rock-salt BaO (space group Fm-3m) was studied in r²SCAN with independent particles and HSE06's gap, where its electronic permittivity by independent particles equals 3.68, its Abbe number equals 26.2, its spread of the onset of absorption between polarisations equals 0.00 eV and its absorption coefficient at 589 nm equals 0.00 per μm. Measurements on it find an electronic permittivity of 3.83 (rocksalt).
CsCdSb (space group P63/mmc) was studied in r²SCAN+rVV10 with independent particles and HSE06's gap, where its electronic permittivity by independent particles equals 10.20, its spread of the onset of absorption between polarisations equals 1.34 eV, its limiting solar efficiency of a film 500 nm thick equals 24.4 % and its absorption coefficient at 589 nm equals 18.24 per μm.
Rb₂SeBr₄ (space group P4/mmm) was studied in r²SCAN+rVV10 with independent particles and HSE06's gap, where its electronic permittivity by independent particles equals 3.84, its spread of the onset of absorption between polarisations equals 2.38 eV, its limiting solar efficiency of a film 500 nm thick equals 0.2 % and its absorption coefficient at 589 nm equals 0.00 per μm.
Within an independent-particle absorption spectrum (r²SCAN+rVV10, shifted to HSE06's gap), Ba₂S₃ (space group Ibam) is found to have an electronic permittivity by independent particles of 4.32, a Abbe number of 14.9, a spread of the onset of absorption between polarisations of 0.56 eV and a calculated height of the onset of absorption above the band gap of 0.25 eV.
Cs₃In₅Ga₄ (space group I4̄m2) was studied in r²SCAN with independent particles and r²SCAN's gap, where its electronic permittivity by independent particles equals 26.55 and its spread of the onset of absorption between polarisations equals 0.20 eV.
Within r²SCAN+rVV10 with independent particles and HSE06's gap, InGaSe2 (space group P63mc) is found to have an electronic permittivity by independent particles of 7.56, a spread of the onset of absorption between polarisations of 1.03 eV, a limiting solar efficiency of a film 500 nm thick of 25.7 % and an absorption coefficient at 589 nm of 1.97 per μm.
LuCdInSe₃ (space group Cmcm) was studied in r²SCAN+rVV10 with independent particles and r²SCAN+rVV10's gap, where its electronic permittivity by independent particles equals 8.96 and its spread of the onset of absorption between polarisations equals 0.46 eV.
Within r²SCAN+rVV10 with independent particles and HSE06's gap, YInP2 (space group P3m1) (gap: HSE06, wavelength: 589, thickness: 500) is found to have an electronic permittivity by independent particles of 11.35.
Within r²SCAN+rVV10 with independent particles and HSE06's gap, GaAl₂AsS₃ (space group Cm) is found to have an electronic permittivity by independent particles of 5.78, a spread of the onset of absorption between polarisations of 1.07 eV, a limiting solar efficiency of a film 500 nm thick of 6.7 % and an absorption coefficient at 589 nm of 0.00 per μm.
Within r²SCAN+rVV10 with independent particles and HSE06's gap, CsBrCl₄ (space group C2/m) is found to have an electronic permittivity by independent particles of 3.78, a Abbe number of 12.6, a spread of the onset of absorption between polarisations of 3.87 eV and an absorption coefficient at 589 nm of 0.00 per μm.
Within r²SCAN+rVV10 with independent particles and HSE06's gap, CaCuBO₃ (space group P2₁/m) is found to have an electronic permittivity by independent particles of 3.80, a Abbe number of 14.8, a spread of the onset of absorption between polarisations of 1.15 eV, a limiting solar efficiency of a film 500 nm thick of 1.7 % and an absorption coefficient at 589 nm of 0.00 per μm.
Within r²SCAN with independent particles and HSE06's gap, Ti₃O₃N₂ (space group Cmcm) is found to have an electronic permittivity by independent particles of 6.87, a Abbe number of 10.4, a spread of the onset of absorption between polarisations of 0.57 eV, a limiting solar efficiency of a film 500 nm thick of 5.6 % and an absorption coefficient at 589 nm of 0.00 per μm.
Within r²SCAN+rVV10 with independent particles and HSE06's gap, BSeCl (space group Amm2) is found to have an electronic permittivity by independent particles of 4.18, a spread of the onset of absorption between polarisations of 1.12 eV, a limiting solar efficiency of a film 500 nm thick of 8.0 % and an absorption coefficient at 589 nm of 0.00 per μm.
Within r²SCAN+rVV10 with independent particles and HSE06's gap, PtBr₂F₂ (space group Cmmm) is found to have an electronic permittivity by independent particles of 5.81, a spread of the onset of absorption between polarisations of 0.40 eV, a limiting solar efficiency of a film 500 nm thick of 12.1 % and an absorption coefficient at 589 nm of 0.63 per μm.
Within r²SCAN+rVV10 with independent particles and HSE06's gap, ScOBr (space group Pmmn) is found to have an electronic permittivity by independent particles of 3.76, a Abbe number of 30.3, a spread of the onset of absorption between polarisations of 0.28 eV, a limiting solar efficiency of a film 500 nm thick of 0.0 % and an absorption coefficient at 589 nm of 0.00 per μm.
Within r²SCAN+rVV10 with independent particles and HSE06's gap, SrInCl₃ (space group Cmc2₁) is found to have an electronic permittivity by independent particles of 3.55, a Abbe number of 20.9, a spread of the onset of absorption between polarisations of 0.54 eV, a limiting solar efficiency of a film 500 nm thick of 0.0 % and an absorption coefficient at 589 nm of 0.00 per μm.